When the reaction GaH(g) + H* → GaH2* (insertion in a surface bond) at a surface N atom on AlN(000-1):H (H on 3 of every 4 surface atoms, 1.00 nm² slab cell) is calculated with rev-vdW-DF2//r²SCAN+rVV10 (remark: not checked against measurements), the E_ads of the unreacted molecule (negative = bound) is -1.34 eV and the reaction energy relative to the separated reactants is -1.40 eV.
When the reaction O-SiHCl2* + N2O → O-SiCl2(OH)* + N2 (oxidant's insertion; following O-H* + SiHCl3 → O-SiHCl2* + HCl; the grafted Si is bonded to one O of the surface) on (101) face of α-cristobalite (SiO₂) bearing 4.9 single silanols (≡Si–OH) per square nanometre (cell area 1.63 nm²) is calculated with RPBE//r²SCAN+rVV10 (remark: not checked against measurements), the binding energy of the reactant to the surface (negative if bound) is 0.08 eV, the net energy change from isolated reactants to isolated products is -3.48 eV, the E(separated products) − E(separated reactants) at the best site found is -3.69 eV, the pre-desorption reaction energy E_rxn (vs. separated reactants) is -3.36 eV and the energy change on desorption of the product molecule (adsorbed → gas) is -0.12 eV.
When the etch step (*Ge)2(*GeH)Ge(NH2) + H2O(g) → (*Ge)2Ge(NH2)(OH) + *GeH2 (H2O breaking the Ge-Ge dimer bond) on Ge(100)-(2×1), with one H on each dimer atom (1.28 nm² cell) is calculated with r²SCAN+rVV10 (remark: not checked against measurements), the adsorption energy ΔE_ads of the unreacted species (more negative = more strongly bound) is -0.45 eV and the reaction energy from separated reactants to product is -0.14 eV.
We ran HSE06-D3(BJ)//r²SCAN+rVV10 on the reaction O-H* + CoCp(CO)2 → O-Co(CO)2* + CpH (first ligand exchange) on hydroxylated m-HfO₂(-111) with 2.3 terminal and 2.3 bridging OH groups per nm² (1.31 nm² supercell) (remark: not checked against measurements) and found that its E_ads of the unreacted molecule (negative = bound) is -1.06 eV, its E(separated products) − E(separated reactants) is 0.60 eV, its energy of the separated products relative to the separated reactants, at the best site found is 0.19 eV, its pre-desorption reaction energy, from separated reactants to adsorbed products is -0.12 eV and its energy needed to release the adsorbed product into the gas phase is 0.71 eV.
When the etch step (*N)2SiF2 + H2O(g) → (*N)SiF2(OH) + *NH (H2O breaking the Si-N back bond; once the site has reacted with 1 HF; the site also has a dative bond to *NH2) on β-Si3N4(0001) with 6.0 F and 6.0 NH per nm² (1.50 nm² cell) is calculated with HSE06-D3(BJ)//r²SCAN+rVV10 with a CCSD(T) cluster correction (remark: not checked against measurements), the adsorption energy ΔE_ads of the unreacted species (more negative = more strongly bound) is -0.37 eV.
We ran r²SCAN+rVV10 on the reaction AsH2C(CH3)3(g) + CH3* → AsHC(CH3)3* + CH4(g) (exchange with a surface group; the molecule's H atom bonds to the surface group's C atom, and the rest of the molecule stays on the surface) at a surface In atom at the trench's edge on otherwise clean InAs(001)-β2(2×4) surface (H on an adjacent As, 2.96 nm² surface cell) (remark: not checked against measurements) and found that its E_ads of the unreacted molecule (negative = bound) is -0.97 eV, its E(separated products) − E(separated reactants) is -0.76 eV, its pre-desorption reaction energy, from separated reactants to adsorbed products is -1.02 eV and its energy needed to release the adsorbed product into the gas phase is 0.26 eV.
When the reaction O-H* + GaI3 → O-GaI2* + HI (first ligand exchange) on (010)-oriented β-Ga₂O₃ with a hydroxylated surface, 5.8 terminal and 5.8 bridge-bonded OH per nm² (1.37 nm² supercell) is calculated with HSE06-D3(BJ)//r²SCAN+rVV10 (remark: not checked against measurements), the E_ads of the unreacted molecule (negative = bound) is -1.97 eV, the E(separated products) − E(separated reactants) is -1.15 eV, the pre-desorption reaction energy, from separated reactants to adsorbed products is -1.24 eV and the energy needed to release the adsorbed product into the gas phase is 0.10 eV.
We ran HSE06-D3(BJ)//r²SCAN+rVV10 with a ωB97M-V cluster correction on the etch step (*Ge)(*Si)(*SiH)Ge(OH) + H2O(g) → (*Ge)(*Si)Ge(OH)2 + *SiH2 (H2O breaking the Ge-Si dimer bond) on H/Si₀.₅Ge₀.₅(100)-(2×1) at a coverage of one H on each dimer atom (bond cleavage at the Ge initially bound to O (1.81 Å), Si (2.40 Å), Si (2.48 Å) and Ge (2.45 Å), the broken bond being 2.48 Å long, 1.22 nm² cell) (remark: not checked against measurements; one random arrangement of the alloy) and found that its adsorption energy ΔE_ads of the unreacted species (more negative = more strongly bound) is -0.46 eV and its reaction energy from separated reactants to product is -0.41 eV.
We ran RPBE//r²SCAN+rVV10 on the reaction AsH2C(CH3)3(g) → AsHC(CH3)3* + H* (dissociative adsorption) at the two atoms of one dimer (bare As and bare As) on β phase of the clean AlAs(001)-c(4×4) surface (site: central dimer of a block, cell area: 1.28 nm²) (remark: not checked against measurements) and found that its E_ads of the unreacted molecule (negative = bound) is 0.26 eV and its reaction energy ΔE, separated reactants → product, at the most favorable site found is 0.17 eV.
When the etch step (*Si)(*SiH)2Si(CH3) + H2O(g) → (*Si)(*SiH)Si(CH3)(OH) + *SiH2 (H2O breaking the Si-Si chain bond) on H-Si(110) surface with each top Si atom singly terminated (cell area 1.25 nm²) is calculated with RPBE//r²SCAN+rVV10 (remark: not checked against measurements), the adsorption energy ΔE_ads of the unreacted species (more negative = more strongly bound) is 0.03 eV and the reaction energy from separated reactants to product is 1.36 eV.
When the reaction H2 → H* + H* (dissociative adsorption) on unpassivated InP(110) surface (1.47 nm² supercell) is calculated with HSE06-D3(BJ)//r²SCAN+rVV10 (remark: not checked against measurements), the E_ads of the unreacted molecule (negative = bound) is -0.12 eV, the reaction energy relative to the separated reactants is 0.09 eV and the reaction energy ΔE, separated reactants → product, at the most favorable site found is -0.35 eV.
When the reaction NH3 → NH2* + H* (dissociative adsorption) on Co(0001) surface, no adsorbates or surface termination groups (0.84 nm² supercell) is calculated with rev-vdW-DF2//r²SCAN+rVV10 (remark: not checked against measurements), the E_ads of the unreacted molecule (negative = bound) is -0.89 eV, the reaction energy relative to the separated reactants is -0.77 eV and the reaction energy ΔE, separated reactants → product, at the most favorable site found is -0.83 eV.
We ran r²SCAN+rVV10 on the ligand transfer F* + In(CH3)3 → CH3* + InF(CH3)2, which hands CH3 to a top Hf atom (originally bonded to 6 F) on non-crystalline HfF₄ (1.39 nm² supercell) (remark: not checked against measurements; one site of one small amorphous model) and found that its adsorption energy E_ads prior to reaction, with negative values for exothermic adsorption is -1.27 eV, its energy of reaction between the separated reactants and the separated products is 0.98 eV, its energy of the adsorbed product state with respect to the separated reactants is -1.39 eV and its energy of the desorbed gaseous product relative to its adsorbed state is 2.37 eV.
When the etch step *YF2 + HF(g) → *YF2-F + H (on 1 O) (HF splitting its H-F bond) on fluorinated bixbyite-phase Y₂O₃(111), surface F density 9.3 nm⁻² (r(Y–O) 2.20, 2.22, 2.28 and 2.33 Å, r(Y–F) 2.29 and 2.38 Å in the initial state, 1.94 nm² cell) is calculated with rev-vdW-DF2//r²SCAN+rVV10 (remark: not checked against measurements; the surface has many forms, and lower ones may exist), the adsorption energy ΔE_ads of the unreacted species (more negative = more strongly bound) is -0.78 eV and the reaction energy from separated reactants to product is -1.43 eV.
When the reaction Si3H8(g) + H* → SiH3* + Si2H6(g) (exchange with a surface group; the two bonds swap partners) at a surface Sn atom next to Ge on hydrogen-covered germanium (001) 2×1 surface (2.56 nm² supercell) is calculated with ωB97M-V//r²SCAN+rVV10 (remark: not checked against measurements), the E_ads of the unreacted molecule (negative = bound) is -0.59 eV, the E(separated products) − E(separated reactants) is -0.45 eV, the pre-desorption reaction energy, from separated reactants to adsorbed products is -0.84 eV and the energy needed to release the adsorbed product into the gas phase is 0.39 eV.
When the reaction SiH4(g) + H* → SiH3* + H2(g) (exchange with a surface group; the molecule's Si atom gives one of its own H atoms to the leaving group, and takes the surface's) at a surface N adatom on H-covered InN(0001)-2×2 with N adatoms (1.30 nm² cell) is calculated with HSE06-D3(BJ)//r²SCAN+rVV10 (remark: not checked against measurements), the E_ads of the unreacted molecule (negative = bound) is -0.42 eV, the E(separated products) − E(separated reactants) is -0.49 eV, the pre-desorption reaction energy, from separated reactants to adsorbed products is -0.58 eV and the energy needed to release the adsorbed product into the gas phase is 0.10 eV.
We ran rev-vdW-DF2//r²SCAN+rVV10 on the etch step CHF3(g) → CF2 (near the surface, with no covalent bond to it) + F (on 2 Zr) + H (on 1 O) (CHF3 breaking its C-F bond) on clean (001)-oriented slab of monoclinic ZrO₂ (1.07 nm² supercell) (remark: not checked against measurements; the surface is metastable, as it has a lower form) and found that its adsorption energy E_ads prior to reaction, with negative values for exothermic adsorption is -0.45 eV and its reaction energy from the separated reactants to the product is -0.19 eV.
We ran RPBE//r²SCAN+rVV10 on the reaction O-SnBr3* + H2O → O-SnBr2(OH)* + HBr (co-reactant's ligand exchange; following O-H* + SnBr4 → O-SnBr3* + HBr; the grafted Sn is bonded to one O and one OH of the surface) on hydroxylated rutile SnO₂(110) with 4.7 terminal OH and 4.7 bridging OH per nm² (1.29 nm² supercell) (remark: not checked against measurements; sensitive to the slab's thickness) and found that its E_ads of the unreacted molecule (negative = bound) is -0.19 eV, its E(separated products) − E(separated reactants) is 0.46 eV, its pre-desorption reaction energy, from separated reactants to adsorbed products is 0.50 eV and its energy needed to release the adsorbed product into the gas phase is -0.04 eV.
We ran RPBE//r²SCAN+rVV10 on the reaction CoCp2 → Co(C5H5)* + C5H5* (dissociative adsorption) on bare TiN(100) (1.16 nm² cell) (remark: not checked against measurements; its electronic state is in doubt) and found that its E_ads of the unreacted molecule (negative = bound) is 0.28 eV and its reaction energy relative to the separated reactants is 0.10 eV.
We ran r²SCAN+rVV10 on the ligand transfer F* + GeCl4 → Cl* + GeFCl3, which hands Cl to a top Mg atom (originally bonded to 5 F) on MgF₂ surface with (110) orientation (1.58 nm² supercell) (remark: not checked against measurements) and found that its adsorption energy E_ads prior to reaction, with negative values for exothermic adsorption is -0.77 eV.
We ran r²SCAN+rVV10 on the ligand transfer F* + BCl3 → Cl* + BFCl2, which hands Cl to a top Al atom (originally bonded to 2 O and 2 F; already with 2 Cl in place of as many F) on fluorinated α-Al2O3(0001), with 10.2 F per nm² (1.37 nm² cell) (remark: not checked against measurements; the starting surface has a lower form) and found that its adsorption energy E_ads prior to reaction, with negative values for exothermic adsorption is -0.51 eV.